BuNH2 adsorbed on Ru(0001), with a quarter layer of O in hcp hollows (2×2), intact molecule, surface coverage 0.99 nm^-2
functional: rev-vdW-DF2
shortest N(adsorbate)-Ru(surface) bond length: 2.23 Å